DFT results

When Al3PtNb2 (space group Cmmm, orthorhombic) (+1% (001) biaxial strain) is calculated with r2SCAN, the wavenumber of the lowest-lying optical phonon at the Brillouin zone centre (negative if imaginary) is 69.01 cm⁻¹. We ran SevenNet-l3i5 (machine-learned potential) on SrPt2Ag3 (space group P6/mmm) and found that its wavenumber of the lowest-lying optical phonon at the Brillouin zone centre (negative if imaginary) is 31.45 cm⁻¹. We ran PBEsol on ordered Zn0.75Cd0.25Sn2 (space group Pm-3m, cubic) (remark: doubtful: differences from other cells or methods may come from unequal k-meshes, smearings or other settings) and found that its wavenumber of the lowest-lying optical phonon at the Brillouin zone centre (negative if imaginary) is 46.08 cm⁻¹. When Ga (space group R-3m, rhombohedral) (at 1 gigapascals) is calculated with PET-OMat-S (machine-learned potential), the wavenumber of the lowest-lying optical phonon at the Brillouin zone centre (negative if imaginary) is 53.85 cm⁻¹. We ran r2SCAN on AgPtW (space group P4/nmm, tetragonal) (+2.4% (001) biaxial strain) and found that its wavenumber of the lowest-lying optical phonon at the Brillouin zone centre (negative if imaginary) is 17.24 cm⁻¹. When Cs2HfBr5I (space group I4mm) (+2% uniaxial strain along [110], other dimensions held) is calculated with PBEsol, the wavenumber of the lowest-lying optical phonon at the Brillouin zone centre (negative if imaginary) is 17.34 cm⁻¹, the mean clamped-ion dielectric constant is 3.581 and the directionally averaged long-wavelength refractive index is 1.892. When Ni2PtPd (space group P4/mmm, tetragonal) is calculated with r2SCAN, the wavenumber of the lowest-lying optical phonon at the Brillouin zone centre (negative if imaginary) is 124.0 cm⁻¹. We ran rVV10 on TlOsOCl4 (space group C2/m, monoclinic) (ε_biax = +3% in the (100) plane, all other strains zero) and found that its wavenumber of the lowest-lying optical phonon at the Brillouin zone centre (negative if imaginary) is 32.35 cm⁻¹.